Computed values

| compound | symmetry | case | theory | result |
|---|---|---|---|---|
| wurtzite InP | P63mc | -1.5% biaxial strain in the (10-10) plane | r2SCAN | total energy per atom referenced to zero strain 4.819 meV atom⁻¹; mean in-plane stress σ_∥ (positive = tensile) -2.017 GPa |
| Ni2GeO4 (nickel germanate) | Fd-3m, no. 227 | +2% (001) biaxial strain, out-of-plane dimension fixed | rigid-ion Morse (force field) | total energy per atom referenced to zero strain 9.869 meV atom⁻¹; mean in-plane stress σ_∥ (positive = tensile) 7.355 GPa |
| Zr3Ti3Te4 | Amm2 | -1% uniaxial strain along [100] | LDA | total energy per atom referenced to zero strain 1.268 meV atom⁻¹; uniaxial normal stress (compression negative) -1.761 GPa |
| BaB2GeO6 | R-3, no. 148 | uniaxial ε_[0001] = +1.5%, ε_⊥ = 0 | MACE-MPA-0 (machine-learned potential) | total energy per atom referenced to zero strain 0.844 meV atom⁻¹; uniaxial normal stress (compression negative) 1.484 GPa |
| Sn2CN4 | Aea2, no. 41 | uniaxially strained by +1.2% along [001] | BLYP | total energy per atom referenced to zero strain 0.687 meV atom⁻¹; uniaxial normal stress (compression negative) 0.896 GPa |
| GaNbO4 | F-43m | -0.75% uniaxial strain along [110] | PBEsol | total energy per atom referenced to zero strain 0.223 meV atom⁻¹; uniaxial normal stress (compression negative) -0.379 GPa |
| SnPb3S4 | C2/m, no. 12 | +1.5% (001) biaxial strain, out-of-plane dimension fixed | r2SCAN+SOC | total energy per atom referenced to zero strain 4.594 meV atom⁻¹; mean in-plane stress σ_∥ (positive = tensile) 1.851 GPa |
| SrBi2S6 | P-31m | -1% uniaxial strain along [1-100] | r2SCAN | total energy per atom referenced to zero strain 0.286 meV atom⁻¹; uniaxial normal stress (compression negative) -0.335 GPa |
| Cu2BeSiS4 | I-42m, no. 121 | +3% equibiaxial strain in (100) | r2SCAN+D4 | total energy per atom referenced to zero strain 10.97 meV atom⁻¹; mean in-plane stress σ_∥ (positive = tensile) 3.475 GPa |
| HfSSe | P3m1 | -1.5% biaxial strain in the (0001) plane | r2SCAN+D3(BJ) | total energy per atom referenced to zero strain 5.877 meV atom⁻¹; mean in-plane stress σ_∥ (positive = tensile) -2.623 GPa |
| Cu2ZnI4 | I-42m | -1% uniaxial strain along [100] | r2SCAN | total energy per atom referenced to zero strain 0.197 meV atom⁻¹; uniaxial normal stress (compression negative) -0.203 GPa |
| Al2NP | P3m1, no. 156 | +1% equibiaxial strain in (0001) | vdW-DF2 | total energy per atom referenced to zero strain 2.004 meV atom⁻¹; mean in-plane stress σ_∥ (positive = tensile) 2.051 GPa |